Q: What does PET-OMat-S (machine-learned potential) give for Ti_Cr in Ir₃Cr [No. 221] (1 in 8)?
A: The substitution energy is -1.91 eV.

Q: What does r²SCAN give for In_Pb in Pb₃CuHf₅ [No. 193] (1 in 12)?
A: The substitution energy is -0.14 eV.

Task: estimate the TM result for Ir_Pt in FeSi-type AlPt (1 in 16) (remark: doubtful: it includes the strain energy of another functional's geometry).
Answer: substitution energy 0.65 eV

Task: estimate the HSE result for Cu_Zn in ZnNi₄U [No. 216] (1 in 4).
Answer: substitution energy 0.27 eV

Task: estimate the LDA result for Se_Br (site 1 of 2) in ReTl₂Br₆ [No. 12] (1 in 24) (remark: not the ground state; doubtful: it includes the strain energy of another functional's geometry).
Answer: substitution energy 1.22 eV

Q: What does r2SCAN+D4 give for Sb_As in TeAsI [No. 12] (1 in 12) (remark: doubtful: it includes the strain energy of another functional's geometry)?
A: The substitution energy is -0.38 eV.

Q: What does MACE-MPA-0 (machine-learned potential) give for Ni substituting for Pd in MnP-type PdSi [Pnma] (1 in 16)?
A: The substitution energy is 0.27 eV.

Q: What does PET-OMat-S (machine-learned potential) give for C substituting for B in LaRu2In2B [P4/mmm] (1 in 4)?
A: The substitution energy is 1.04 eV.

Q: What does LDA give for K_Cs (next to 2 Cs and 8 I) in LaCs₃I₆ [No. 84] (1 in 12) (remark: doubtful: it includes the strain energy of another functional's geometry)?
A: The substitution energy is 0.34 eV.

Task: estimate the vdW-DF result for In_Zn in ZnGeO₃ (zinc metagermanate) [No. 62] (1 in 8) (remark: doubtful: it includes the strain energy of another functional's geometry).
Answer: substitution energy 0.75 eV

Q: What does r2SCAN-L give for Zr_Ta (11-fold site) in Cu₄Ta₅Ge₄ [No. 2] (1 in 10) (remark: doubtful: it includes the strain energy of another functional's geometry)?
A: The substitution energy is -1.05 eV.

Q: What does GGA-PBEsol give for Tl_Sn in SnNa₂Br₄ [No. 65] (1 in 4)?
A: The substitution energy is 0.78 eV.

Q: What does PET-MAD-S 1.6 (machine-learned potential) give for Rh_Si in FeSi-type cobalt monosilicide (1 in 16)?
A: The substitution energy is 1.76 eV.

Q: What does SOGGA give for Ag_Cd in Sn₂Cd₂AsSb₃ [No. 5] (1 in 8)?
A: The substitution energy is 0.58 eV.

Task: estimate the r2SCAN+rVV10 result for Nb_V in CdV₂Cl₆ [No. 12] (1 in 6) (remark: not the ground state; doubtful: the cells may be in different spin or electronic states, so their differences needn't come from the stated change).
Answer: substitution energy 1.47 eV

Task: estimate the vdW-DF3-opt2 result for Pd_Ru (next to 8 Al, 2 Co, 1 Ni and 3 Ru) in Al₆Ni₂CoRu₃ [No. 38] (1 in 6) (remark: doubtful: it includes the strain energy of another functional's geometry).
Answer: substitution energy -0.45 eV

Q: What does PET-OMat-S (machine-learned potential) give for Rh_Hf in rock salt hafnium carbide (1 in 16)?
A: The substitution energy is 4.19 eV.

Q: What does r2SCAN+SOC give for Pb_Sn in Sn₂Be₂P₃As [No. 5] (1 in 12) (remark: doubtful: it includes the strain energy of another functional's geometry)?
A: The substitution energy is 0.80 eV.

Task: estimate the GGA-PBEsol result for B substituting for P (site 1 of 3) in Ta5NbAs3P3 [P3m1] (1 in 9).
Answer: substitution energy 2.55 eV

Task: estimate the PET-MAD-S 1.6 (machine-learned potential) result for S_Se (4-fold site) in BiMo₆Se₈ [No. 148] (1 in 16).
Answer: substitution energy -0.34 eV

Q: What does PET-MAD-S 1.6 (machine-learned potential) give for Y substituting for Sr in SrPt4P6 [C2/c] (1 in 4)?
A: The substitution energy is -0.63 eV.

Q: What does r²SCAN give for Ir substituting for Co (8-fold site) in FeCo4Ga3 [R-3m] (1 in 16)?
A: The substitution energy is -0.32 eV.

Task: estimate the r2SCAN+rVV10 result for Ni_Cu in GaHg₂CuTe₄ [No. 121] (1 in 4).
Answer: substitution energy 0.49 eV

Q: What does LDA give for Sn-site vanadium in SnGa₂ZnN₄ [No. 25] (1 in 4) (remark: doubtful: it includes the strain energy of another functional's geometry)?
A: The substitution energy is -1.75 eV.

Task: estimate the MACE-MPA-0 (machine-learned potential) result for V substituting for Nb (site 1 of 2) in NbC [P63/mmc] (1 in 24).
Answer: substitution energy 0.29 eV

Q: What does HSE give for Ba_La in ScLaC [No. 59] (1 in 12)?
A: The substitution energy is 0.89 eV.

Q: What does GGA-PBEsol give for Au_Sn (site 2 of 3) in Sn₅MgTe₆ [No. 12] (1 in 15)?
A: The substitution energy is 1.01 eV.

Task: estimate the HSE result for Sn_Al in Al₄RhMg₂Ge₂ [No. 12] (1 in 16) (remark: doubtful: it includes the strain energy of another functional's geometry).
Answer: substitution energy 1.37 eV

Task: estimate the r²SCAN result for Cd substituting for Zr in monoclinic ZrO2 [P21/c] (1 in 8).
Answer: substitution energy 11.43 eV

Q: What does HSE give for Br_S (site 3 of 5) in Zn₇MgS₅Se₃ [No. 8] (1 in 10) (remark: doubtful: it includes the strain energy of another functional's geometry)?
A: The substitution energy is 2.18 eV.

Q: What does HSE give for Co_Ni in GaNi₄Sc [No. 216] (1 in 16)?
A: The substitution energy is 1.03 eV.

Q: What does r2SCAN+rVV10 give for Mo_Ti (site 1 of 7) in WTi₇C₆N₂ [No. 6] (1 in 14)?
A: The substitution energy is 2.10 eV.